hexagonal La2O3 (P-3m1), Hf on La's site next to N on O's site, charge -2, at a 4-fold site of O, C1 but nearly Cs symmetry | HSE06 at r2SCAN's lattice | N–Hf bond length at the defect 2.009 angstrom